First-principles data

Within HSE06 with spin-orbit coupling where it matters, at 300 K, BaSn(BO3)2 (R-3) is found to have a density-of-states mass of the electrons in HSE06 of 0.70 mₑ. Within DFT-r2SCAN, CsGa4O(OH)3F8 (P1, #1) is found to have a depth of the self-trapped hole's level of 3.74 eV and a hole self-trapping energy of 1.86 eV. Within r²SCAN+rVV10, Mg12Sb3AsN4 (P4/mmm, #123) is found to have a shear modulus of 72 GPa and a Young's modulus of 171 GPa. Within DFT-r2SCAN, a neutral Ga vacancy (V_Ga) in GaAl5O9 (P3c1, #158) (Ga-rich conditions) is found to have a defect formation energy of 9.81 eV.